At the r2SCAN+rVV10 level, a gain peak (mostly the antisymmetric N-H stretch of weakly hydrogen-bonded NH2 bonded to Si) in the infrared difference spectrum (after less before, reacting groups only, field normal to the surface, 20 cm-1 line width) of the step N-H* + SiMe3(NMe2) → N-SiMe3* + HNMe2 on Si(100)-(2×1), with one NH2 and one H on each dimer, and every NH2 on the same side of the row (1.2 nm² cell) (remark: not checked against measurements; this method's intensities are noisy on Si and Ge, and weak ones by twofold or more; the product may have lower forms) shows an infrared intensity per cell of a single line as high as the gain peak of 6.2 km/mol.